Task: estimate the LAK on r2SCAN geometries result for an O atom (bonded to 2 In and 2 Ga at 1.89 to 2.32 Å) in non-crystalline In-Ga oxide of metal composition In:Ga = 3:1 (melt-quench model no. 6, without defects) (remark: such values missed their lab check; a learned potential made the glass; the sign means little, as η is near 1).
Answer: ¹⁷O quadrupole coupling constant (C_Q) -2.09 MHz

Q: What does DD-r2SCAN give for a hydrogen–tin defect pair (H_i–Sn_Ga) in α-gallium(III) nitride (μ_tot(q = +2) = 0 μB, μ_tot(q = +1) = 1 μB, q = +2 in a metastable atomic configuration) (remark: one charge is never the lowest (negative U); the pair isn't bound at some charges)?
A: The generalised configuration coordinate offset ΔQ between the +2 and +1 charge states is 4.55 amu^½ Å and the peak atomic displacement for the +2/+1 charge-state pair is 0.93 angstrom.

Task: estimate the HSE06 result for N on O's site near the interface of amorphous Al2O3 on amorphous InGaZnO4 (6.6 Å into the amorphous InGaZnO4 from interface 2, at a site bonded to 2 Ga + 1 In + 1 Zn, Fermi level at the VBM of amorphous InGaZnO4, against N2 molecules and O2 molecules) (remark: one site in one model; not checked against measurements).
Answer: ΔH_f (q = 0) 4.83 eV

Task: estimate the DD-r2SCAN + one-dimensional multiphonon theory with HSE06 coupling result for Hf on Si's site next to a vacancy of N in beta-Si3N4 (P63/m) (on the N site with 3 Si neighbours at a mean 1.74 Å, net spin 0 μB at charge -1 and 1 μB at charge -2, in a metastable form at charge -1) (remark: depends on where the coupling is taken; such values missed their lab check badly, and real capture can be far faster).
Answer: σ_n(T = 300 K) for direct multiphonon capture of an electron at a defect of charge -1 6.1e-21 cm²

Q: What does PBEsol on HSE06 geometries give for an O vacancy with added F (charge +1; 0.8 Å into the amorphous Al2O3 from the interface at the Ga face (0001) of Al0.25Ga0.75N; nearest its centre are F at 0.0 Å, Al at 1.9 Å and Ga at 2.0 Å) in a stack of Al2O3-on-Al0.25Ga0.75N heterostructure with (0001) substrate orientation (remark: atoms' shifts narrowly missed their lab check; one small model of the interface; the glass has partly ordered)?
A: The initial-state ΔBE(O 1s) due to the defect (avg. of 2 atoms, 2.7 Å from defect center) is 0.53 eV, the initial-state ΔBE(O 1s) due to the defect (avg. of 2 atoms, 2.9 Å from defect center) is 0.45 eV, the defect-induced N 1s core-level binding-energy shift without final-state effects, for an individual atom 3.1 Å from the defect centre is 0.45 eV, the defect-induced Al 2p core-level binding-energy shift without final-state effects, for an individual atom 3.1 Å from the defect centre is 0.47 eV, the defect-induced O 1s core-level binding-energy shift without final-state effects, for an individual atom 3.2 Å from the defect centre is 0.35 eV and the defect-induced N 1s core-level binding-energy shift without final-state effects, for an individual atom 3.2 Å from the defect centre is 0.47 eV.

Task: estimate the PBEsol on r2SCAN geometries result for diffusion of interstitial cadmium in palladium silicide (Pd2Si) (P-62m, #189) (remark: not checked against measurements; the whole cell distorts, so it may depend on the cell's size; a lower path may be missing).
Answer: migration barrier within the (001) plane 4.07 eV, upper bound on the migration barrier for three-dimensional diffusion 4.26 eV and dissolution energy of Cd at the rate-limiting saddle point (reference: bulk cadmium) 4.94 eV

Q: What does r2SCAN give for an O atom (bonded to 3 Ga; 3.34 Å from the defect) at an O vacancy with one H 2.9 Å away (charge -1; as H on metal; the missing O was bonded to 4 Ga; the metals nearest to the vacant site are Ga at 1.4 Å, Ga at 1.5 Å, Ga at 2.4 Å, Ga at 3.5 Å and Ga at 3.8 Å) in non-crystalline In-Ga oxide of metal composition In:Ga = 1:5 (remark: not checked against measurements; a learned potential made the glass; metals trap two of the electrons, and in HSE06 such forms are almost never as stable as charge +1; without the cell's charged background, about 0.2 eV higher per unit of positive charge; with the core hole its sign may differ)?
A: The initial-state ΔBE(O 1s) vs. the O mean in the defect-free film is 0.30 eV and the O 1s binding energy shift in the initial-state approximation, relative to the same atom without the defect is -0.18 eV.

Q: What does r2SCAN give for an In atom (with a share of the trapped electrons; neighbours O at 2.25, 2.26, 2.28 and 2.28 Å; nearest metal Ga at 2.93 Å; 4.62 Å from the defect) at interstitial H (charge -1; as a hydroxyl; nearest metals Ga at 2.4 Å, In at 2.7 Å, Ga at 3.0 Å, Ga at 3.3 Å and Ga at 3.4 Å) in amorphous multicomponent oxide with In, Ga and Zn cations in a mole ratio of 1:4:1 (remark: such values missed their lab check, which had only other elements; a learned potential made the glass; metals trap two of the electrons, and in HSE06 such forms are almost never as stable as charge +1; includes a lasting rearrangement of the glass; the sign means little, as η is near 1)?
A: The C_Q(¹¹⁵In) is 174 MHz and the EFG asymmetry parameter η is 0.98.

Q: What does harmonic transition-state theory on rev-vdW-DF2 give for the elementary step cyclo[CH2CH2CH2CH2CH2CH2]* → cyclo[CH2CH2CH2CH2CH2CH]* + H* on Si-terminated C49 TiSi2(021), axes a < c < b (remark: this method missed its lab check on barriers)?
A: The 200 °C forward rate constant, log10(k/s⁻¹) is -0.9, the 300 °C forward rate constant, log10(k/s⁻¹) is 1.5, the 400 °C forward rate constant, log10(k/s⁻¹) is 3.2, the log10(k_rev/s⁻¹) at 300 °C, per site at unit coverages is -1.9 and the common logarithm of the reaction probability per molecule striking the surface from the gas at 300 °C is -10.5.

Task: estimate the LAK on r2SCAN geometries result for an O atom (bonded to 1 In and 4 Zn; to 2 In and 2 Zn without the defect; 3.71 Å from the defect) at interstitial H (charge -1; as a hydroxyl; nearest metals Zn at 2.2 Å, Zn at 2.4 Å, In at 2.5 Å, Zn at 2.7 Å and In at 2.7 Å) in amorphous multicomponent oxide with In, Ga and Zn cations in a mole ratio of 5:1:6 (remark: such values missed their lab check; a learned potential made the glass; it may ionize in a larger cell; metals trap two of the electrons, and in HSE06 such forms are almost never as stable as charge +1).
Answer: ¹⁷O quadrupole coupling constant (C_Q) 3.09 MHz

Task: estimate the rev-vdW-DF2 result for CF2O on Pt(111) (remark: this method missed its lab check on binding energies).
Answer: ΔG of adsorption at 200 °C and a pressure of 10 Pa, harmonic adsorbate model 0.87 eV, ΔG of adsorption at 300 °C and a pressure of 10 Pa, harmonic adsorbate model 1.08 eV and ΔG of adsorption at 400 °C and a pressure of 10 Pa, harmonic adsorbate model 1.28 eV

Q: What does r2SCAN on r2SCAN+rVV10 geometries give for a C atom (bonded to H, 2 C and Ru; C-C 1.41 to 1.43 Å, C-Ru 2.27 Å; one of 5 alike) of intact adsorbed RuCp2 on bare Rh(111) (coverage 1.01 per nm²) (remark: partly dissociated, with a bond stretched by over 18%; at best metastable, as a reacted form is lower)?
A: The C Bader charge (ground state) is -0.09 e, the Bader charge on core-ionised C, counting the hole's positive charge is -1.25 e, the adsorbate Bader electron gain in the core-hole state (overstates charge transfer) is 0.82 and the range of initial-state C 1s core-level shifts among like atoms (max − min) is 0.25 eV.